{"formula": "gas-phase dissociative ionization e⁻ + Ga(NEt2)2 → Ga(NEt2) + NEt2⁺ (rearranged) + 2 e⁻", "xc": "PBE0-D3(BJ)//ωB97X-D3(BJ)", "remark": "not checked against measurements", "thermochemical threshold energy at 0 K [eV]": 6.15}
{"formula": "gas-phase reaction MoO2Br2 + NH3 → MoO2Br(NH2) + HBr", "xc": "ωB97M(2)//PBE0-D3(BJ)", "remark": "not checked against measurements", "reaction enthalpy at 298 K [kJ/mol]": 56.9}
{"formula": "rhombohedral YOF", "sg": "R-3m", "case": "interstitial B", "xc": "r2SCAN with HSE06 band edges", "remark": "a lower state may be missing", "highest stable charge [e]": 3, "lowest stable charge [e]": -3}
{"formula": "low-density amorphous structure of InGaZnO4 at 5.53 grams per cubic centimetre", "case": "O atom (bonded to 2 In and 1 Ga; 3.86 Å from the defect) at an O vacancy holding one H (charge -1; as H on metal; the missing O was bonded to 2 In and 1 Ga; nearest metals In at 1.9 Å, Ga at 1.9 Å, In at 2.1 Å, Zn at 3.9 Å and Zn at 3.9 Å)", "xc": "HSE06 on r2SCAN geometries", "remark": "such values missed their lab check; a learned potential made the glass; metals trap two of the electrons, and in HSE06 such forms are almost never as stable as charge +1", "quadrupole coupling C_Q of ¹⁷O [MHz]": 5.44}
{"formula": "homogeneous gas-phase Nb((CH3)3CN)(N(CH3)2)3 + NH3 reaction producing Nb((CH3)3CNH)(N(CH3)2)3(NH2)", "xc": "transition-state theory with Eckart tunneling on ωB97M-V//ωB97X-D3(BJ)", "remark": "not checked against measurements; may be far slower at low pressure", "log10 of the reaction probability per collision (100 °C, high-pressure limit)": -14.5, "log10 of the reaction probability per collision (200 °C, high-pressure limit)": -12.5, "log10 of the reaction probability per collision (300 °C, high-pressure limit)": -11.1, "log10 of the reaction probability per collision (400 °C, high-pressure limit)": -10.0}
{"formula": "NH2 on the 0.5 ML threefold-O (2×1) precovered Mo(110) surface", "case": "coverage 0.89 per nm², intact", "xc": "vdW-DF2", "remark": "not checked against measurements", "adsorption energy (negative if bound) [eV]": -3.00}
{"formula": "4-methylamino-3-penten-2-one adsorbed on α-cristobalite SiO2(101) with 4.9 single silanols per nm²", "case": "coverage 0.61 per nm², intact", "xc": "r2SCAN+rVV10", "deformation energy of the surface [eV]": 0.37, "deformation energy of the adsorbate [eV]": 0.07, "interaction energy of the deformed adsorbate and surface [eV]": -1.69, "nonlocal dispersion term of the adsorption energy [eV]": -0.40}
{"formula": "Li2MgTl", "sg": "Fm-3m, No. 225", "case": "r2SCAN structure", "xc": "r2SCAN + Boltzmann transport with a constant mean free path", "remark": "this method missed its lab check", "apparent carrier density from the size of the mean Hall coefficient at 295 K [×10²² cm⁻³]": 7.12, "Hall mobility at 295 K per nm of mean free path [cm²/(V s)]": 0.760}
{"formula": "an extra Ru atom in amorphous TaN", "case": "relaxed from the largest voids, mean over sites", "xc": "RPBE on r2SCAN geometries", "remark": "not checked against measurements; a learned potential made the glass", "solution energy (against bulk Ru) [eV]": 0.89}
{"formula": "adsorbed XeF2 on the hydroxylated (-111) surface of monoclinic ZrO2, with 4.5 bridging OH groups per nm²", "case": "coverage 0.75 per nm², intact", "xc": "r2SCAN+rVV10", "remark": "not checked against measurements; at best metastable, as a reacted form is lower in r2SCAN+rVV10", "adsorption energy (negative if bound) [eV]": -0.80}
{"formula": "SiCl2N(C(CH3)(NCH(CH3)2))(CH(CH3)2)* dissociation on Si-terminated NiSi2(111) (forming SiClN(C(CH3)(NCH(CH3)2))(CH(CH3)2)* + Cl*)", "xc": "RPBE//rev-vdW-DF2", "remark": "not checked against measurements", "reaction energy (each species adsorbed separately) [eV]": -0.42}
{"formula": "ionizing electron–ScI2(OH) collision in the gas phase that yields the ScI2 cation, a neutral OH fragment and 2 free electrons", "xc": "CCSD(T)//ωB97X-D3(BJ)", "remark": "not checked against measurements", "thermochemical threshold energy at 0 K [eV]": 12.61}
{"formula": "bare Si0.5Ge0.5(100), with buckled dimers (p(2×2))", "case": "recoil ejection of Si from the surface, kick 25° from the outward normal at a random open azimuth to the Si atom, which has 3 Si-Ge bonds to the surface and lies 0.88 Å below the highest atom, 1.22 nm² cell at 0 K", "xc": "r2SCAN molecular dynamics", "remark": "not checked against measurements", "threshold recoil energy [eV]": 6.64, "ratio of the threshold recoil energy to the frozen-atom removal energy": 1.12}
{"formula": "monoclinic hafnia", "case": "La_Hf–V_O complex, charge 0, spin 1/2, on the O site with 3 Hf at a mean 2.08 Å, about C1 symmetry, nucleus: O with 4 Hf at 2.15 to 2.29 Å, 2.17 Å from the atom with the most spin", "xc": "DFT-HSE06", "isotropic ¹⁷O hyperfine coupling a [MHz]": -19.1, "axial ¹⁷O hyperfine coupling b (A∥ = a + 2b) [MHz]": -5.55, "quadrupole coupling eQVzz/h of ¹⁷O [MHz]": 0.54, "field-gradient asymmetry η": 0.46, "net spin on the atom (in its Voronoi cell) [electrons]": 0.087, "net s spin on the atom (in its PAW sphere) [electrons]": 0.002}
{"formula": "gaseous WClBr2", "case": "name: dibromochlorotungsten", "xc": "binary-encounter-Bethe (BEB) theory on Hartree-Fock orbitals with an ωB97M-V threshold", "remark": "not checked against measurements; Hartree-Fock's electronic state may differ from DFT's", "electron-impact ionization rate coefficient (Maxwellian electrons, kT = 2 eV) [m³/s]": 4.1e-16, "electron-impact ionization rate coefficient (Maxwellian electrons, kT = 3 eV) [m³/s]": 3.4e-15, "electron-impact ionization rate coefficient (Maxwellian electrons, kT = 5 eV) [m³/s]": 2.2e-14, "electron-impact ionization rate coefficient (Maxwellian electrons, kT = 10 eV) [m³/s]": 1.1e-13}
{"formula": "p(2×2) buckled-dimer reconstruction of clean Ge(100)", "case": "etch step COF2(g) → COF (on 1 Ge) + F (on 1 Ge) (COF2 breaking its C-F bond), 1.28 nm² cell", "xc": "r2SCAN+rVV10", "remark": "its k-points omit Γ, so the gap may be too wide", "highest occupied level of the slab (before the step, relative to vacuum) [eV]": -4.99, "lowest unoccupied level of the slab (before the step, relative to vacuum) [eV]": -4.58}
{"formula": "amorphous In-Al-Zn oxide (In:Al:Zn = 1:1:1)", "xc": "DFT-r2SCAN", "remark": "a learned potential made the glass; not checked against measurements", "mean coordination number of O": 3.42}
{"formula": "unsaturated bond on a Ge atom bonded to three other Ge atoms, close to the interface of Al2O3 on Ge(001)", "case": "0.6 Å into the Ge from interface 2, the lower (001) face of Ge against Al2O3, total charge 0, reaction: Ge• + H2O → Ge-OH + H", "xc": "DFT-r2SCAN", "remark": "one path at one site in one model; the bonds that change differ from those named; the released atom ends up bonded, not free; the start is hardly a minimum; only H's modes are counted, with one too many at the saddle; not checked against measurements", "zero-point correction to the forward barrier (with hydrogen) [eV]": -0.055, "zero-point correction to the forward barrier (with deuterium) [eV]": -0.039, "zero-point correction to the reverse barrier (with hydrogen) [eV]": -0.061, "zero-point correction to the reverse barrier (with deuterium) [eV]": -0.043, "zero-point correction to the reaction energy (with hydrogen) [eV]": 0.006, "zero-point correction to the reaction energy (with deuterium) [eV]": 0.004}
{"formula": "ScAu2", "sg": "I4/mmm", "xc": "DFT-r2SCAN", "lattice constant a [Å]": 3.542, "lattice constant c [Å]": 8.755, "measured": "a = 3.508, c = 8.725 Å (MoSi2 type)"}
{"formula": "HF-assisted hydrolysis of the Si–Cl bond in Si(OH)3-Cl in aqueous solution", "case": "3 further explicit waters, etchant at 1 mol/L, direct path with no adduct", "xc": "DLPNO-CCSD(T)/CBS//B3LYP-D4 plus ωB97M-V/SMD solvation", "remark": "this method missed its lab check; the change with temperature is unreliable", "log10 of the Eyring rate per bond in s⁻¹ (80 °C, 1 mol/L of etchant)": 2.6}
{"formula": "tetragonal (P42/nmc) phase of HfO2 doped with Al on 6.25% of cation sites, with 1.56% of the O sites vacant for charge compensation", "case": "clamped to the polar phase's (001) plane at -1% biaxial strain, in its own lowest orientation, one quasi-random Hf30Al2O63 cell", "xc": "DFT (LDA)", "remark": "not checked against measurements; the tetragonal cell is distorted, and is tetragonal only on average", "mean optical permittivity": 5.05}
{"formula": "a-In-Zn-O (cation ratio In:Zn = 1:2)", "case": "O atom (neighbours Zn at 2.03 Å (which has 4 O), Zn at 2.06 Å (4 O), Zn at 2.11 Å (5 O), In at 2.38 Å (6 O)), defect-free, quenched sample 1", "xc": "DFT-r2SCAN", "remark": "not checked against measurements; a learned potential made the glass", "initial-state O 1s binding-energy shift (relative to its element's mean in the defect-free film) [eV]": 0.26}
{"formula": "Nb2CAs MAX phase", "sg": "P63/mmc", "case": "r2SCAN structure", "xc": "LAK", "product ρλ of resistivity and mean free path (constant mean free path, along a) [×10⁻¹⁶ Ω m²]": 14.0, "product ρλ of resistivity and mean free path (constant mean free path, along c) [×10⁻¹⁶ Ω m²]": 10.8, "product ρλ of resistivity and mean free path (constant mean free path, from the conductivity's mean over directions) [×10⁻¹⁶ Ω m²]": 12.8}
{"formula": "an isolated pair of neutral Cd and W atoms", "case": "lowest electronic state found, relative to the separate atoms", "xc": "scalar-relativistic ωB97M-V", "remark": "not checked against measurements", "interaction energy (0.9 Å apart) [eV]": 423.8, "interaction energy (1 Å apart) [eV]": 263.2}
{"formula": "*BHN(C(CH3)(NCH3))(CH3) → *Me-amd + *BH over Cu(111)", "case": "Me-amd: N,N'-dimethylacetamidinate", "xc": "RPBE//rev-vdW-DF2", "remark": "not checked against measurements", "reaction energy (each species adsorbed separately) [eV]": 0.97}
{"formula": "ClF3 on O-precovered Ru(0001) (quarter monolayer, hcp hollows, 2×2 periodicity)", "case": "coverage 0.99 per nm², intact", "xc": "r2SCAN+rVV10", "remark": "partly dissociated, with a bond stretched by over 18%; at best metastable, as a reacted form is lower in r2SCAN+rVV10", "net Bader charge on the adsorbate [e]": -0.29, "work function change on adsorption [eV]": 0.35}
{"formula": "gaseous AlPhCl2⁻", "case": "doublet, anion of: dichloro(phenyl)aluminium", "xc": "ωB97X-D3(BJ)", "Hirshfeld charge on the Al atom [e]": 0.14, "Hirshfeld charge on the phenyl ligand [e]": -0.43, "Hirshfeld charge on each Cl atom [e]": -0.35, "Hirshfeld spin population on the Al atom": 0.74, "Hirshfeld spin population on the phenyl ligand": 0.12, "Hirshfeld spin population on each Cl atom": 0.07}
{"formula": "cyclo-CH(O)CHCHCHCH adsorption structure on Ir(111)", "xc": "rev-vdW-DF2", "remark": "this method missed its lab check", "formation energy (against H2O(g), CH4(g) and H2(g)) [eV]": 4.54}
{"formula": "W(110) at a terrace loading of 3.5 Br/nm²", "case": "etch step *WBr + *Br → WBr2(g) (the W is an adatom, and takes Br from the terrace), 1.13 nm² cell", "xc": "r2SCAN+rVV10", "W-Br distance at the transition state (a bond that the reaction forms) [Å]": 3.23, "W-Br distance at the transition state (a bond that the reaction breaks, shorter of two) [Å]": 2.81, "W-Br distance at the transition state (a bond that the reaction breaks, longer of two) [Å]": 3.55, "lower bound on the transition state's imaginary frequency [cm-1]": 76}
{"formula": "substitutional hydrogen on an oxygen site, H_O, in amorphous indium gallium zinc oxide (In:Ga:Zn = 10:1:1)", "case": "mean over sites", "xc": "DFT-r2SCAN", "remark": "a learned potential made the glass; not checked against measurements; in r2SCAN it would probably ionise first at some sites", "lowest single-hop barrier (charge +1, from H on metal to a hydroxyl) [eV]": 1.08, "lowest single-hop barrier (charge +1, H moves among the metals) [eV]": 1.63}
{"formula": "Si-terminated (10-11) slab of hexagonal MoSi2 with adsorbed cyclic CH(SiCl)CHCHCHCH", "xc": "RPBE//rev-vdW-DF2", "remark": "the same calculation in rev-vdW-DF2 missed its lab check", "formation energy (against HCl(g), SiH4(g), CH4(g) and H2(g)) [eV]": 5.34}
{"formula": "Sr/Hf co-substituted wurtzite GaN with cation-site fractions of 12.5% Sr and 12.5% Hf", "case": "stress-free, one quasi-random Ga36Sr6Hf6N48 cell", "xc": "r2SCAN+rVV10", "density [g/cm³]": 6.486, "effective polar phonon frequency (perpendicular to c) [cm-1]": 476, "effective polar phonon frequency (along c) [cm-1]": 447}